Computed values

According to DFT (r2SCAN), an In atom (neighbours O at 2.05, 2.05, 2.10, 2.19 and 2.58 Å; nearest metal Ga at 3.18 Å; 4.23 Å from the defect) at an O vacancy (charge +1; the missing O was bonded to 3 In and 1 Ga; nearest metals In at 1.9 Å, In at 2.1 Å, Ga at 2.4 Å, In at 2.6 Å and In at 3.8 Å) in amorphous In-Ga-O with In:Ga = 1:1 (remark: not checked against measurements; a learned potential made the glass; this method's Ga and In couplings were 30 to 70% too small in two measured radicals; the isotropic part lacks core polarization; this form is never the stable one in HSE06) has an isotropic ¹¹⁵In hyperfine coupling of 96.0 MHz, a principal ¹¹⁵In hyperfine value (smallest in size) of 91.0 MHz, a principal ¹¹⁵In hyperfine value (middle in size) of 91.0 MHz and a principal ¹¹⁵In hyperfine value (largest in size) of 106 MHz.

At the r2SCAN+rVV10//rev-vdW-DF2 level, dissociation of adsorbed Al(CH3)ClI into Al(CH3)Cl* and I* on Al-terminated Al3Ti(110) (remark: this method puts whole depositions too far uphill) shows a reaction energy (each species adsorbed separately) of 0.04 eV.